Simulation summary

## NaPdH2 (R-3m)
r2SCAN meta-GGA results
E_form: -0.08 eV per atom

## SrTi3Sn5 (P6/mmm)
r2SCAN meta-GGA results
average volume per atom: 24.1 A^3/atom

## Bi2Sn2Te5 (P-3m1)
r2SCAN+rVV10 results
electron effective mass m*: 0.22 mₑ

## Cs2Te3 (Cmc21)
r2SCAN, on the structure from r2SCAN+rVV10 results
ε∞ (r2SCAN): 7.49

## Ba5Sb2Te5F6 (Cm)
HSE06 with spin-orbit coupling results
bandgap calculated using HSE06 with SOC: 0.35 eV
valence-band-edge spin splitting calculated with HSE06: 0.000 meV
Rashba spin-orbit coupling parameter at the top of the valence band in HSE06: 0.00 eV Å
HSE06 spin splitting at the conduction band minimum: 163 meV
single-axis share of the spin texture at the conduction band minimum in HSE06: 100 %
overall single-axis fraction of the CBM spin texture (HSE06): 100 %

## KNa2Sb (Fm-3m)
r2SCAN+rVV10 results
E_form: -0.59 eV per atom

## Hf2Cd (I4/mmm)
r2SCAN meta-GGA results
calculated E_gap: 0.00 eV

## PdCuAl2 (Fm-3m)
r2SCAN, from the Fermi surface results
average plasma frequency: 7.64 eV

## ordered Mg0.5Zn0.5As2 (F222)
HSE06 hybrid DFT results
calculated E_gap: 1.73 eV

## 6R-PbI2
Pollmann-Büttner model on r2SCAN+rVV10, with the ions' screening results
Eb (direct exciton, electronic + ionic screening): 0.0640 eV
direct-exciton radius r_exc including lattice polarization: 11.5 Å

## CrSeCl (F-43m)
r2SCAN+rVV10 results
average volume per atom: 21.6 A^3/atom

## CaN2 (I4/mmm)
r2SCAN+rVV10 results
maximum local magnetic moment: 0.25 μ_B
Js: 0.00 T
Fermi-level spin polarization magnitude: 0.0 %
energy by which FM order is favored over the best competing order: -38 meV per magnetic atom